First-principles data

At the r2SCAN level, Al at the Σ13(431)[-111] symmetric tilt GB in bcc Mo (solute coverage 0.99 atoms/nm²) (remark: this method missed its lab check) shows a ΔE_seg of the lowest-energy segregation site vs. the most stable bulk Mo site (negative = favourable) of -0.15 eV.